Within PBEsol (partly with r²SCAN force constants) + T-matrix and Boltzmann transport, a Cl-on-As substitution (Cl_As) in cubic BAs (space group No. 216) (neutral defect with 2 unpaired electrons, concentration 1 × 10²⁰ cm⁻³) (remark: the same calculation in r2SCAN missed its lab check; leaves out scattering by the defect's spin or reorientation; from a small supercell, whose images affect the defect strongly) is found to have a lattice thermal conductivity at 300 K (with only the defect's mass change) of 274 W/(m K) and a lattice thermal conductivity at 300 K (with only the defect's force-constant change) of 117 W/(m K).

Bi on Si's site in diamond cubic Si (space group Fd-3m) (charge +1, no free-carrier scattering) was studied in HSE06 (partly with r²SCAN force constants) + T-matrix and Boltzmann transport (remark: the same calculation in r2SCAN missed its lab check on dopants that give free carriers; from a small supercell, whose images affect the defect strongly), where its lattice thermal conductivity at 300 K (1e17 defects/cm³) equals 171 W/(m K), its lattice thermal conductivity at 300 K (1e18 defects/cm³) equals 159 W/(m K), its lattice thermal conductivity at 300 K (1e19 defects/cm³) equals 125 W/(m K) and its lattice thermal conductivity at 300 K (1e20 defects/cm³) equals 61.0 W/(m K).

Within r²SCAN + T-matrix and Boltzmann transport, an I-on-C substitution (I_C) in beta-SiC ([defect] = 1×10²⁰ cm⁻³, q = +3, ignoring scattering from mobile carriers) (remark: this method missed its lab check on dopants that give free carriers; the defect's scattering is probably a little low; may not be converged in the phonon mesh) is found to have a lattice thermal conductivity at 300 K (free paths limited by boundaries to 20 nm) of 27.7 W/(m K), a lattice thermal conductivity at 300 K (free paths limited by boundaries to 100 nm) of 56.4 W/(m K) and a lattice thermal conductivity at 300 K (free paths limited by boundaries to 1000 nm) of 85.5 W/(m K).

Within r²SCAN + T-matrix and Boltzmann transport, an In-on-Al substitution (In_Al) in corundum (Al2O3) (q = -2, In relaxed off-site, no electron–phonon scattering, defect density 1e20 cm⁻³, isotropic average) (remark: this method missed its lab check on dopants that give free carriers; may not be converged in the phonon mesh) is found to have a lattice thermal conductivity at 300 K (with only the defect's mass change) of 30.4 W/(m K).

As on Al's site in wurtzite AlN (space group P63mc) (charge -2, As relaxed off the site, no free-carrier scattering, 1e20 defects/cm³, averaged over directions) was studied in HSE06 (partly with r²SCAN force constants) + T-matrix and Boltzmann transport (remark: the same calculation in r2SCAN missed its lab check on dopants that give free carriers; from a small supercell, whose images affect the defect strongly), where its lattice thermal conductivity at 300 K (with only the defect's mass change) equals 182 W/(m K).

Within PBEsol (partly with r²SCAN force constants) + T-matrix and Boltzmann transport, a Bi-on-Si substitution (Bi_Si) in zinc-blende GeSi (ordered structure, +1 charge state, electron-phonon scattering neglected) (remark: the same calculation in r2SCAN missed its lab check on dopants that give free carriers; from a small supercell, whose images affect the defect strongly; the real, disordered material conducts heat much less well) is found to have a lattice thermal conductivity at 300 K (1e17 defects/cm³) of 106 W/(m K), a lattice thermal conductivity at 300 K (1e18 defects/cm³) of 95.2 W/(m K), a lattice thermal conductivity at 300 K (1e19 defects/cm³) of 72.4 W/(m K), a lattice thermal conductivity at 300 K (1e20 defects/cm³) of 37.1 W/(m K) and a lattice thermal conductivity at 300 K (1e21 defects/cm³) of 12.2 W/(m K).

A Sc-on-Sn substitution (Sc_Sn) in rutile SnO2 (space group No. 136) (defect charge -1, conc. 1E20 cm-3, w/o free-carrier scattering, directional avg.) was studied in HSE06 (partly with r²SCAN force constants) + T-matrix and Boltzmann transport (remark: the same calculation in r2SCAN missed its lab check on dopants that give free carriers; the defect's scattering is probably a little low), where its lattice thermal conductivity at 300 K (free paths limited by boundaries to 20 nm) equals 11.4 W/(m K), its lattice thermal conductivity at 300 K (free paths limited by boundaries to 100 nm) equals 21.5 W/(m K) and its lattice thermal conductivity at 300 K (free paths limited by boundaries to 1000 nm) equals 33.7 W/(m K).

Within PBEsol (partly with r²SCAN force constants) + T-matrix and Boltzmann transport, H at an interstitial site (H_i) in InAs (charge state +1, free-carrier scattering neglected) (remark: the same calculation in r2SCAN missed its lab check on dopants that give free carriers; the defect's scattering is probably a little low; the host's gap nearly or wholly closes in this functional; rough, as an atom is too loosely held to be harmonic) is found to have a lattice thermal conductivity at 300 K (1e17 defects/cm³) of 20.7 W/(m K), a lattice thermal conductivity at 300 K (1e18 defects/cm³) of 20.2 W/(m K), a lattice thermal conductivity at 300 K (1e19 defects/cm³) of 17.1 W/(m K), a lattice thermal conductivity at 300 K (1e20 defects/cm³) of 10.3 W/(m K) and a lattice thermal conductivity at 300 K (1e21 defects/cm³) of 4.47 W/(m K).

Within r²SCAN + T-matrix and Boltzmann transport, Zr on Zn's site in wurtzite ZnO (space group P63mc) (charge +2, no free-carrier scattering, averaged over directions) (remark: this method missed its lab check on dopants that give free carriers; the defect's scattering is probably a little low; the change in the bonds probably reaches beyond the atoms calculated) is found to have a lattice thermal conductivity at 300 K (1e17 defects/cm³) of 48.0 W/(m K), a lattice thermal conductivity at 300 K (1e18 defects/cm³) of 47.2 W/(m K), a lattice thermal conductivity at 300 K (1e19 defects/cm³) of 42.9 W/(m K), a lattice thermal conductivity at 300 K (1e20 defects/cm³) of 29.2 W/(m K) and a lattice thermal conductivity at 300 K (1e21 defects/cm³) of 11.8 W/(m K).

A P-on-O substitution (P_O) in rhombohedral GaInZnO4 (space group No. 160) (ordered structure, O site coordinated by 3 Ga and 1 Zn, +1 charge state, P relaxed off-center, electron-phonon scattering neglected, defect concentration 1×10²⁰ cm⁻³) was studied in r²SCAN + T-matrix and Boltzmann transport (remark: this method missed its lab check on dopants that give free carriers; the defect's scattering is probably a little low; the real, disordered material conducts heat much less well), where its lattice thermal conductivity at 300 K (perpendicular to c) equals 20.0 W/(m K) and its lattice thermal conductivity at 300 K (along c) equals 16.3 W/(m K).

Within PBEsol (partly with r²SCAN force constants) + T-matrix and Boltzmann transport, I on As's site in zinc-blende GaAs (space group F-43m) (charge +2, no free-carrier scattering, 1e20 defects/cm³) (remark: the same calculation in r2SCAN missed its lab check on dopants that give free carriers; the defect's scattering is probably a little low) is found to have a lattice thermal conductivity at 300 K (with only the defect's force-constant change) of 22.6 W/(m K).

Within r²SCAN + T-matrix and Boltzmann transport, P on O's site in α-Ga2O3 (space group R-3c) (charge -1, no free-carrier scattering, 1e20 defects/cm³, averaged over directions) (remark: this method missed its lab check on dopants that give free carriers; the defect's scattering is probably a little low) is found to have a lattice thermal conductivity at 300 K (free paths limited by boundaries to 20 nm) of 5.06 W/(m K), a lattice thermal conductivity at 300 K (free paths limited by boundaries to 100 nm) of 7.29 W/(m K) and a lattice thermal conductivity at 300 K (free paths limited by boundaries to 1000 nm) of 10.5 W/(m K).

A Si-on-N substitution (Si_N) in cubic BN (space group No. 216) ([defect] = 1×10²⁰ cm⁻³, q = -1, ignoring scattering from mobile carriers) was studied in r²SCAN + T-matrix and Boltzmann transport (remark: this method missed its lab check on dopants that give free carriers; the defect's scattering is probably a little low), where its lattice thermal conductivity at 300 K (free paths limited by boundaries to 20 nm) equals 55.3 W/(m K), its lattice thermal conductivity at 300 K (free paths limited by boundaries to 100 nm) equals 139 W/(m K) and its lattice thermal conductivity at 300 K (free paths limited by boundaries to 1000 nm) equals 289 W/(m K).

Zn at an interstitial site (Zn_i) in diamond (C) (neutral defects at 1e20 cm⁻³) was studied in PBEsol (partly with r²SCAN force constants) + T-matrix and Boltzmann transport (remark: the same calculation in r2SCAN missed its lab check; from a small supercell, whose images affect the defect strongly), where its lattice thermal conductivity at 300 K (free paths limited by boundaries to 20 nm) equals 57.7 W/(m K), its lattice thermal conductivity at 300 K (free paths limited by boundaries to 100 nm) equals 134 W/(m K) and its lattice thermal conductivity at 300 K (free paths limited by boundaries to 1000 nm) equals 223 W/(m K).

Within HSE06 (partly with r²SCAN force constants) + T-matrix and Boltzmann transport, a Sn-on-In substitution (Sn_In) in InP (charge state +1, free-carrier scattering neglected) (remark: the same calculation in r2SCAN missed its lab check on dopants that give free carriers; the defect's scattering is probably a little low) is found to have a lattice thermal conductivity at 300 K (1e17 defects/cm³) of 71.7 W/(m K), a lattice thermal conductivity at 300 K (1e18 defects/cm³) of 71.6 W/(m K), a lattice thermal conductivity at 300 K (1e19 defects/cm³) of 70.1 W/(m K), a lattice thermal conductivity at 300 K (1e20 defects/cm³) of 60.0 W/(m K) and a lattice thermal conductivity at 300 K (1e21 defects/cm³) of 33.8 W/(m K).

A Sb-on-Zr substitution (Sb_Zr) in monoclinic ZrO2 (direction-averaged, defect charge +1, carrier-phonon scattering not included) was studied in PBEsol (partly with r²SCAN force constants) + T-matrix and Boltzmann transport (remark: the same calculation in r2SCAN missed its lab check on dopants that give free carriers; the defect's scattering is probably a little low; the host's anharmonic force constants fit less well than usual), where its lattice thermal conductivity at 300 K (1e17 defects/cm³) equals 10.7 W/(m K), its lattice thermal conductivity at 300 K (1e18 defects/cm³) equals 10.7 W/(m K), its lattice thermal conductivity at 300 K (1e19 defects/cm³) equals 10.4 W/(m K), its lattice thermal conductivity at 300 K (1e20 defects/cm³) equals 8.99 W/(m K) and its lattice thermal conductivity at 300 K (1e21 defects/cm³) equals 5.37 W/(m K).

Within PBEsol (partly with r²SCAN force constants) + T-matrix and Boltzmann transport, a B-on-Mg substitution (B_Mg) in MgO (1E20 defects/cm3 of charge +1, B relaxes away from the ideal site, phonon scattering by carriers not included) (remark: the same calculation in r2SCAN missed its lab check on dopants that give free carriers) is found to have a lattice thermal conductivity at 300 K (with only the defect's mass change) of 51.7 W/(m K).

Within r²SCAN + T-matrix and Boltzmann transport, a Fe-on-Ga substitution (Fe_Ga) in GaN (defects with charge +1 and 4 unpaired electrons, no phonon scattering by free carriers, mean over crystal directions) (remark: this method missed its lab check on dopants that give free carriers; the defect's scattering is probably a little low; leaves out scattering by the defect's spin or reorientation; sensitive to a small gap between the defect's levels) is found to have a lattice thermal conductivity at 300 K (1e17 defects/cm³) of 240 W/(m K), a lattice thermal conductivity at 300 K (1e18 defects/cm³) of 238 W/(m K), a lattice thermal conductivity at 300 K (1e19 defects/cm³) of 219 W/(m K), a lattice thermal conductivity at 300 K (1e20 defects/cm³) of 135 W/(m K) and a lattice thermal conductivity at 300 K (1e21 defects/cm³) of 45.2 W/(m K).

A C-on-Ga substitution (C_Ga) in GaP (1E20 defects/cm3 of charge -1, C relaxes away from the ideal site, phonon scattering by carriers not included) was studied in r²SCAN + T-matrix and Boltzmann transport (remark: this method missed its lab check on dopants that give free carriers; the defect's scattering is probably a little low), where its lattice thermal conductivity at 300 K (with only the defect's force-constant change) equals 42.0 W/(m K).

An Y-on-In substitution (Y_In) in bixbyite In2O3 (space group No. 206) (In position of site symmetry C2, charge state 0) was studied in PBEsol (partly with r²SCAN force constants) + T-matrix and Boltzmann transport (remark: the same calculation in r2SCAN missed its lab check), where its lattice thermal conductivity at 300 K (1e17 defects/cm³) equals 12.8 W/(m K), its lattice thermal conductivity at 300 K (1e18 defects/cm³) equals 12.8 W/(m K), its lattice thermal conductivity at 300 K (1e19 defects/cm³) equals 12.8 W/(m K), its lattice thermal conductivity at 300 K (1e20 defects/cm³) equals 12.6 W/(m K) and its lattice thermal conductivity at 300 K (1e21 defects/cm³) equals 11.5 W/(m K).